First-principles data

DFT (r2SCAN) gives the Ga₃Co₄Ge (21-31) surface (space group R3, no. 146) a surface energy σ of 1.55 J/m^2. r²SCAN+rVV10 predicts that K₃SiTe₃ (space group C2/m, no. 12) has a bulk modulus B of 18 GPa. DFT (r2SCAN) gives Ti₄O₃N (space group Pm-3m, no. 221) a density of 5.44 g/cm^3, a formation energy ΔEcp relative to the most competing phases of 207 meV per atom, an energy of cohesion of 6.39 eV/atom and an electronic DOS g(EF) of 0.58 per eV per atom. DFT (r2SCAN) gives GeSi₇ (space group P-43m, no. 215) a Debye sound velocity of 5.46 km s⁻¹, a fastest elastic wave speed in any crystal direction of 8.57 km s⁻¹, a lowest elastic wave velocity along any direction of 4.35 km s⁻¹, an acoustic impedance Z (polycrystal) of 22.4 MRayl and a Cahill's glass limit of the phonon thermal conductivity at 300 K of 1.09 W/mK. DFT (r2SCAN) predicts that PdAuO2 (space group C2/m) has a maximum local magnetic moment of 0.47 μB, a net magnetization of 0.00 T, a magnitude of the spin polarisation P at the Fermi energy of 0.00 % and an energy by which FM order is favored over the best competing order of -9 meV per magnetic atom. the Boltzmann equation for a metal (on r²SCAN's electron-phonon coupling, with PBEsol's spin-orbit correction) predicts that OsLiGe₄ (space group I4/mcm, no. 140) has a r2SCAN electron mean free path at 300 K, including any spin-orbit correction of 3.9 nm, a phonon-limited electrical resistivity at 300 K of 62.31 μΩ cm, a 300 K resistivity of 8-nm-wide square nanowires from r2SCAN, corrected for spin-orbit interaction where applicable of 36.6 μΩ cm, a r2SCAN Drude scattering time τ of electrons at 300 K, including any SOC correction of 6.0 fs, a resistivity anisotropy ρ_max/ρ_min (r2SCAN, with any spin-orbit correction) of 4.18 and an electrical resistivity due to phonon scattering at 300 K in the direction of highest conductivity (r²SCAN plus any spin-orbit coupling correction) of 30.70 μΩ cm. DFT (r2SCAN) gives YGe₂ (space group Cmmm, no. 65) a bandwidth of hyperbolic dispersion of 0.00 eV, a CIELAB chroma of 5, a perceptual lightness L* of 80, an a* (+ red, − green) of 2, a b* of 5 and a lowest principal plasma energy of 2.93 eV. Boltzmann equation in r²SCAN gives BaSr3Zr4O12 (space group Pm) a wave-like tunneling fraction of the lattice thermal conductivity at 300 K from the Boltzmann transport equation with r2SCAN of 26.11 %, a highest-to-lowest directional ratio of lattice thermal conductivity κl at 300 K obtained by solving the BTE with r2SCAN force constants of 1.12, a lowest principal lattice thermal conductivity at 300 K from the phonon Boltzmann equation with r2SCAN force constants of 2.51 W/mK, a mode-averaged phonon linewidth normalized by frequency at 300 K with the r2SCAN meta-GGA of 3.8 % and a BTE-calculated mean phonon thermal conductivity κph at 300 K using the r²SCAN functional of 2.68 W/mK.